1. Ba(NH₂)I in Pnma: r2SCAN+rVV10 net moment 0.00 μB/atom
2. Ta4FeP in I422: r²SCAN energy of formation -0.51 eV/atom
3. DyCu₂Ge₂ (dysprosium copper germanide) in I4/mmm: GGA-PBE bulk modulus 102 GPa
4. Mn₂F₅ (manganese fluoride) in C2/m: r2SCAN+U density 3.28 g/cm³, energy above competing phases 8 meV/atom; vs measured: Mn2F5 (phase not stated): density 3.93 g/cm³ (powder, X-ray density from the cell, X-ray diffraction)
5. Cs₂Ba₂V₃F₁₂ (cesium barium vanadium fluoride) in P-3: r2SCAN+rVV10 largest atomic moment 2.17 μB, magnetisation 0.00 T, lead of parallel spins over the best other order -109 meV per magnetic atom
6. Se₂Br₂ in Aea2: r2SCAN+rVV10 energy of formation -0.10 eV/atom
7. NpGe2 in C2/c: r²SCAN energy of formation -0.46 eV/atom
8. LiNbO3-type MgTiO₃: GGA-PBE energy of formation -2.93 eV/atom; vs measured: MgTiO3 (R-3): formation enthalpy -1576.2 kJ/mol, or -3.2672 eV/atom